amorphous InGaZnO₄ quenched at 3 K/ps, O atom (bonded to 3 In and 1 Ga; 3.01 Å from the defect) at an O vacancy (charge +2; the missing O was bonded to 1 Ga and 2 Zn; nearest metals Ga at 2.0 Å, Zn at 2.1 Å, Zn at 2.7 Å, Ga at 3.1 Å and Ga at 3.1 Å) by r²SCAN (remark: not checked against measurements; a learned potential made the glass; the structure isn't a minimum in HSE06; includes a lasting rearrangement of the glass; without the cell's charged background, about 0.2 eV higher per unit of positive charge; with the core hole its sign may differ) => initial-state contribution to the O 1s binding energy shift from the average over O atoms in the defect-free film 0.23 eV, initial-state contribution to the O 1s binding energy shift, referenced to the same atom with no defect present -0.20 eV
amorphous SiO2 with 4.1 OH per nm², reaction O-H* + Ru(EtCp)2 → O-Ru(EtCp)* + EtCpH (Ru(EtCp)2 = bis(ethylcyclopentadienyl)ruthenium) at a full inhibitor layer of acetic acid (bound by AcOH + OH* → C2H3O2* + H2O; 3.4 per nm²), 1.45 nm² cell by r2SCAN+rVV10 (remark: not checked against measurements; one patch of a glass that a learned potential made; the slab has a lower form) => saddle-point energy relative to the isolated reactants 2.03 eV, activation energy from the adsorbed state 2.84 eV, energy change of reaction from isolated reactants to adsorbed products 1.43 eV, reaction energy including product desorption, relative to the separated reactants 1.93 eV